Simulation summary

crystal	case	theory	remark	mean H-P ICOHP (added H bonded to 1 P) [eV]	mean H-P bond order ICOBI (added H bonded to 1 P)
H/InP(110) with 4.1 H atoms nm⁻² adsorbed on the originally clean surface	1.47 nm² cell	r2SCAN+rVV10	from a provisional projection	-6.39	0.96